Calculated properties

compound & space group & functional & energy of mixing ΔE$_{mix}$ (reference states: BeCd$_3$Te$_4$ and BeHg$_3$Te$_4$, both in space group I-42m) [meV atom⁻¹] \\
\hline
BeCdHg$_2$Te$_4$ & I-4 & TPSSh & 1.032 \\